Computed values

* cubic nickel monoaluminide (NiAl) [Pm-3m, No. 221], shear displacement of 1/2[1-11] across the (110) slip plane, ε⊥ = +3% (tension positive), energies as enthalpies at the resulting constant normal stress: LDA on r2SCAN geometries (remark: not checked against measurements; the energy rises all the way to the end) unstable stacking fault energy (also relaxed sideways) 706 mJ/m²
* monoclinic YAl3N4 [Cm, No. 8], F_N, ordered alloy, 2a site coordinated by 4 Al at an average distance of 2.02 Å, under the growth conditions most favorable for this defect, Δμ_F = -5.65 eV and Δμ_N = -2.89 eV relative to the elemental phases: r2SCAN with HSE06 band edges (remark: the host itself is unstable; the chemical potentials are unsure; not checked against measurements) formation energy with Fermi level at valence band top (charge +2) -3.85 eV, formation energy with Fermi level in mid gap -0.14 eV
* bimolecular gas-phase abstraction step SiCl3 + NbF5 → SiCl3F + NbF4: PBE0-D3(BJ)//ωB97X-D3(BJ) (remark: the same calculation in ωB97M-V missed its lab check on activation energies) activation enthalpy at 298 K (from separated reactants, doublet path) 5.0 kJ/mol
* amorphous InGaZnO4, In atom (neighbours O at 2.12, 2.17, 2.21, 2.32 and 2.35 Å; H at 1.87 Å; nearest metal Zn at 3.04 Å; 1.87 Å from the defect) at an O vacancy holding one H (charge 0; as H on metal; the missing O was bonded to 1 In, 1 Ga and 1 Zn; nearest metals In at 1.9 Å, Zn at 2.0 Å, Ga at 2.3 Å, In at 2.8 Å and In at 3.5 Å): HSE06 on r2SCAN geometries (remark: not checked against measurements; a learned potential made the glass; it may ionize in a larger cell; this method's Ga and In couplings were 30 to 70% too small in two measured radicals; the isotropic part lacks core polarization; this form is never the stable one in HSE06) isotropic ¹¹⁵In hyperfine coupling 729 MHz, principal ¹¹⁵In hyperfine value (smallest in size) 702 MHz, principal ¹¹⁵In hyperfine value (middle in size) 703 MHz, principal ¹¹⁵In hyperfine value (largest in size) 783 MHz
* hydroxylated monoclinic ZrO2(-111), with 4.5 bridging OH per nm², reaction O-H* + Zr(NEtMe)4 → O-Zr(NEtMe)3* + HNEtMe (first ligand exchange), 1.33 nm² cell: r2SCAN+rVV10 (remark: crowded by its periodic images) H-N distance at the transition state (a bond that the reaction forms) 1.45 Å, Zr-O distance at the transition state (a bond that the reaction forms) 2.79 Å, O-H distance at the transition state (a bond that the reaction breaks) 1.09 Å, Zr-N distance at the transition state (a bond that the reaction breaks) 2.29 Å, lower bound on the transition state's imaginary frequency 175 cm-1
* HfF4(100), reaction Hf* + 4 F* + H(Me2amd)(g) → Hf vacancy + HfF3(Me2amd)(g) + HF(g) (Me2amd = N,N'-dimethylacetamidinate) at a top Hf atom (originally bonded to 6 F), lateral cell area of 1.52 nm²: HSE06-D3(BJ)//r2SCAN+rVV10 (remark: r2SCAN+rVV10 missed its lab check on which materials etch) overall reaction energy per atom removed 3.36 eV
* cubic cadmium(II) telluride (CdTe) [F-43m, No. 216], Sc_Cd at the (111) CTB, rotation-type twin, total supercell charge +1: DFT-r2SCAN Bader charge of Sc (on the site nearest the fault plane) 1.69 e, distance from Sc to its nearest atom (on the site nearest the fault plane) 2.805 Å, Bader charge of Sc (far from the fault) 1.69 e, distance from Sc to its nearest atom (far from the fault) 2.809 Å
* α-cristobalite SiO2(101) surface with 4.9 single silanol groups per nm², O atom (in Cl3HHfInO2; bonded to H and In; accepting an H bond from O) of the adsorbed product of the step In-O-H* + HfCl4 → In-O-HfCl3* + HCl (earlier: InMe3 binds at O-H and loses Me as CH4, then H2O replaces the grafted group's Me with OH, releasing CH4 (twice)), 0.61 nm⁻² coverage: r2SCAN on r2SCAN+rVV10 geometries (remark: the product may have lower forms) Bader charge of O (ground state) -1.25 e, Bader charge of O (with the core hole, counting its charge) -0.74 e, adsorbate's gain of Bader electrons with the core hole (which overstates the charge transfer) 0.18
* an antiparallel bilayer of PtS2 in AbC AcB stacking, sites lettered from the bottom, anions in capitals: HSE06 on r2SCAN+rVV10 geometries (remark: not checked against measurements) mean electrostatic potential at the upper layer's atoms minus the lower's 86.8 mV
* adsorbate-free Ge(001)-(2x1), band of the Si-H stretch of SiH3 bonded to Si (the higher in wavenumber of 2 such; one mode per cell) at the reacting site after the step Si2H6(g) → Si2H5* + H* (at neighbouring atoms of two dimers in one row (bare Ge and bare Ge)), lateral cell size 2.6 nm²: r2SCAN+rVV10 (remark: the product may have lower forms) mean length of the stretching bonds 1.486 Å, Cartesian force constant between the bond's two atoms (along the bond) 16.4 eV/Å²
* MgCl2(10-14), reaction Mg* + Cl* + HNMe2(g) → Mg(NMe2)* + HCl(g) at a top Mg atom (originally bonded to 5 Cl), lateral cell area of 1.56 nm²: RPBE//r2SCAN+rVV10 (remark: not checked against measurements) reaction energy of the ligand's uptake 1.37 eV
* cubic boron monophosphide (BP) [F-43m, No. 216], (111) nanotwin three interplanar spacings thick, both boundaries taken together: LDA on r2SCAN geometries step in an electron's potential energy across the fault (going towards the cation face) -0.098 eV
* an O vacancy near the interface of amorphous SiO2 on amorphous InGaZnO4 (model 2), 0.5 Å into the amorphous InGaZnO4 from interface 2, total charge 0, reaction: among the atoms of the O vacancy + H2, a step that breaks In-Si, Zn-O and H-H and forms In-O, In-O, In-O, In-H, Zn-O, Zn-O and Si-H: r2SCAN+rVV10 (remark: one path at one site in one model; not checked against measurements) energy of the initial state relative to the neutral site alone and H2 in the gas 0.24 eV, energy of the final state relative to the neutral site alone and H2 in the gas -0.75 eV
* tetragonal rutile tin(IV) oxide, W_Sn: DFT-r2SCAN Bader charge of the W atom (defect charge +2) 3.22 e
* V_O defect in amorphous In-Zn oxide, In/Zn = 1/1, model 6 (162 atoms/cell), Fermi level at EC, reservoir ½O2: HSE06 (relaxed in HSE06) (remark: a learned potential made the glass; not checked against measurements) lowest formation energy plus long-range migration barrier (charge +2) 3.20 eV
* lone rhodium adatom on Rh(111): DFT-PBEsol (remark: functionals disagree on its spin) distance to the nearest Rh atom (at its lowest site) 2.45 Å, height above the clean surface's outermost atom (at its lowest site) 1.87 Å, Bader charge (at its lowest site) 0.02 e, magnitude of its Hirshfeld spin moment (at its lowest site) 0.00 μB, energy in the hcp hollow less that in the fcc hollow -0.004 eV